First-principles data

Within r²SCAN, Al3CuTi4 in Pmma is found to have an enthalpy of formation of -0.35 eV atom⁻¹.
AuPd7 in Fm-3m was studied in r²SCAN, where its enthalpy of formation equals -0.02 eV atom⁻¹.